Simulation summary

* MnIr3 [I4/mmm], spins up-up-down: HISS net magnetization 0.34 μB/atom
* MgMnMo2O8 [P2]: SCAN0 net magnetization 0.42 μB/atom
* Sr2LaRuO6 [P-1], on the lattice of Ba2LaRuO6: HSE net magnetization 0.30 μB/atom
* VTe [Cmcm], +1% biaxial strain in the (001) plane: PBEsol+U net magnetization 0.00 μB/atom
* CoAl [R-3m]: MS2 net magnetization 0.65 μB/atom
* MnIrCoAl [F-43m]: HSE net magnetization 1.26 μB/atom
* FeCoIn [I4mm]: GGA-PBEsol net magnetization 1.31 μB/atom
* KFeO3 [Pm-3m]: r²SCAN+SOC net magnetization 0.88 μB/atom